First-principles data

* platinum copper gold boride Pt₃Cu₂Au₃B [P6̄2m], (112̄0) slab, slab: large: BEEF-vdW, on RPBE's structures energy of adsorption E_ad of oxygen at the BEEF-vdW level 0.20 eV, BEEF-vdW adsorption energy of OH -0.74 eV, ΔΔE_ads(O − OH) from DFT with BEEF-vdW 0.94 eV
* hafnium zirconium aluminum nitride Hf₂ZrAlN [Cmcm], (130) slab: BEEF-vdW, on RPBE's structures energy of adsorption E_ad of oxygen at the BEEF-vdW level -2.95 eV
* Fe2P-type Pt₂Ge(112̄1) surface: BEEF-vdW, on RPBE's structures energy of adsorption E_ad of oxygen at the BEEF-vdW level 1.32 eV, BEEF-vdW adsorption energy of OH 0.17 eV, ΔΔE_ads(O − OH) from DFT with BEEF-vdW 1.15 eV
* Fe₃Pd intermetallic [Fm3̄m], (110) slab: BEEF-vdW, on RPBE's structures energy of adsorption E_ad of oxygen at the BEEF-vdW level -0.84 eV, energy of adsorption E_ad of nitrogen at the BEEF-vdW level -0.48 eV, BEEF-vdW adsorption energy of N relative to that of O 0.35 eV
* orthorhombic Pt₃Si(011) surface: BEEF-vdW, on RPBE's structures energy of adsorption E_ad of oxygen at the BEEF-vdW level 0.42 eV, energy of adsorption E_ad of carbon at the BEEF-vdW level 2.48 eV, BEEF-vdW adsorption energy of C relative to that of O 2.07 eV
* CuAgAu₂ intermetallic [P4/mmm], (102) slab: BEEF-vdW, on RPBE's structures energy of adsorption E_ad of oxygen at the BEEF-vdW level 1.40 eV, BEEF-vdW adsorption energy of OH 0.34 eV, ΔΔE_ads(O − OH) from DFT with BEEF-vdW 1.07 eV
* IrCu₂Zn intermetallic [P4/mmm], (111) slab: BEEF-vdW, on RPBE's structures energy of adsorption E_ad of oxygen at the BEEF-vdW level 0.41 eV, BEEF-vdW adsorption energy of CO -2.33 eV, ΔΔE_ads(O − CO) from DFT with BEEF-vdW 2.74 eV
* palladium platinum beryllium antimonide Pd₃Pt₃BeSb₂ [P6̄2m], (101̄0) slab, slab: large: BEEF-vdW, on RPBE's structures (remark: relaxed again to a volume 9% larger than its try's) energy of adsorption E_ad of oxygen at the BEEF-vdW level 1.50 eV, BEEF-vdW adsorption energy of OH 0.42 eV, ΔΔE_ads(O − OH) from DFT with BEEF-vdW 1.08 eV